* monoclinic Cs2LiGaH4F2 [C2/m], [001] axis strained uniaxially by +1%: PBE+D4 (remark: doubtful) orientationally averaged effective hole mass (harmonic average) 0.985 m0
* monoclinic GaAlAsP [Cm], [100] axis strained uniaxially by -1.5%: r²SCAN orientationally averaged effective hole mass (harmonic average) 0.254 m0, E_strain 1.998 meV per atom, uniaxial stress (tension positive) -1.971 GPa
* tetragonal scandium titanium tantalum oxide ScTiTaO6 [P4_2nm]: PBEsol+U orientationally averaged effective hole mass (harmonic average) 2.075 m0
* W2MoO9 [Cmmm], +2% biaxial strain in the (001) plane: GGA-PBE (remark: doubtful: the gap is so narrow that the bands may be inverted) orientationally averaged effective hole mass (harmonic average) 1.960 m0
* trigonal magnesium mercury zinc selenide MgHg2Zn3Se6 [P31m]: GGA-PBE orientationally averaged effective hole mass (harmonic average) 0.223 m0
* TiSiC2 [P3m1]: r²SCAN (remark: doubtful) orientationally averaged effective hole mass (harmonic average) 0.671 m0
* orthorhombic SrCaAsI [Pmm2], +1% (001) biaxial strain: LAK orientationally averaged effective hole mass (harmonic average) 0.910 m0
* chalcopyrite lithium indium ditelluride: PBE+D3(BJ) orientationally averaged effective hole mass (harmonic average) 0.320 m0
* monoclinic magnesium cadmium zinc oxide MgCdZn6O8 [Cm], +1% (001) biaxial strain: GGA-PBEsol orientationally averaged effective hole mass (harmonic average) 0.437 m0, E_strain 1.234 meV per atom, average in-plane stress (tensile positive) 1.651 GPa
* antifluorite Rb2O [Fm-3m]: GGA-PBEsol (remark: doubtful) orientationally averaged effective hole mass (harmonic average) 3.037 m0
* KLi6BiO6 [R-3m], +1.5% uniaxial strain along [1-100]: GGA-PBE (remark: doubtful) orientationally averaged effective hole mass (harmonic average) 1.752 m0
* rhombohedral scandium aluminum nitride Sc5AlN6 [R32]: DFT-LDA orientationally averaged effective hole mass (harmonic average) 0.379 m0
* HfSi3C4 [P3m1]: r²SCAN orientationally averaged effective hole mass (harmonic average) 0.673 m0
* trigonal indium scandium nitride InScN2 [P3m1], [1-100] axis strained uniaxially by +2%: GGA-PBE (remark: doubtful) orientationally averaged effective hole mass (harmonic average) 0.613 m0
* cubic sodium niobium sulfide Na3NbS4 [I-43m]: r²SCAN orientationally averaged effective hole mass (harmonic average) 0.863 m0
* rhombohedral magnesium zinc tin oxide MgZnSn2O6 [R3], +0.75% (0001) biaxial strain: r²SCAN+D3(BJ) orientationally averaged effective hole mass (harmonic average) 2.080 m0